Crystal & Space group & Method & Remark & Mixing enthalpy (reference states: Zn and Ag, both in space group P63/mmc) [meV per atom] \\
\hline
Zn$_{7}$Ag & P$\bar{6}$m2, no. 187 & vdW-DF-C09 & doubtful: the cell and its end members may not have kept one structure & -53.56 \\